First-principles data

When RaAuTeF in No. 129 is calculated with r²SCAN, the formation energy per atom is -2.01 eV atom⁻¹.

We ran r²SCAN on Ga3AlPAs3 in Pmm2 and found that its cell parameter a is 3.973 Å, its cell parameter along the b axis is 7.949 Å, its lattice parameter c is 5.610 Å, its calculated density is 4.610 g/cm^3, its mean nearest-neighbour distance is 2.413 Å and its minimum first-shell coordination distance d$_{min}$ of Al is 2.390 Å.